We ran r²SCAN on monoclinic Mo2As2P [Cm] and found that its average DOS within approximately ±0.4 eV of the Fermi level is 0.391 states/eV per atom and its alloy formation enthalpy from the C2/m parent compounds Mo2P3 and Mo2As3 is 7.233 meV atom⁻¹.

We ran r²SCAN on V substituting for Nb in TaNb2MoCo8 [P-4m2] (1 in 4) (remark: doubtful: the cells may be in different spin or electronic states, so their differences needn't come from the stated change) and found that its average DOS within approximately ±0.4 eV of the Fermi level is 1.037 states/eV per atom and its net μ_spin per cell is 28.28 μB.

When a substitutional Mo impurity at the Hf site (site 2 of 3) in trigonal Hf3Ti3C2N4 [P3m1] (sublattice concentration 1/12) is calculated with HSE06, the average DOS within approximately ±0.4 eV of the Fermi level is 0.238 states/eV per atom.

We ran WC on β-Ti3Au and found that its average DOS within approximately ±0.4 eV of the Fermi level is 1.114 states/eV per atom.

When Na substituting for Sr in Sr2PdGa10 [I4/mmm] (1 in 4) is calculated with HSE12, the average DOS within approximately ±0.4 eV of the Fermi level is 0.219 states/eV per atom.

We ran OFR2 on a neutral Ru-on-Fe antisite in La2RuFeSi4 [Amm2] (32-atom cell) and found that its average DOS within approximately ±0.4 eV of the Fermi level is 0.543 states/eV per atom.

When a substitutional Al impurity at the Pt site (next to 9 Cu and 3 Pt) in orthorhombic PtCu [Pmc21] (sublattice concentration 1/12) is calculated with r2SCAN+SOC, the average DOS within approximately ±0.4 eV of the Fermi level is 0.560 states/eV per atom.

When a neutral missing W atom in tetragonal WPd5Cu4 [P4/mmm] (supercell of 40 atoms) is calculated with r2SCAN+SOC, the average DOS within approximately ±0.4 eV of the Fermi level is 0.680 states/eV per atom.